{"formula": "IrCo₇Ni₂(100)", "sg": "C2/m", "case": "18.7 Å film", "xc": "PBEsol", "mean nearest-neighbor separation [angstrom]": 2.418, "vertical distance between the film's topmost and bottommost nuclei [angstrom]": 17.31, "minimum interatomic distance [angstrom]": 2.369}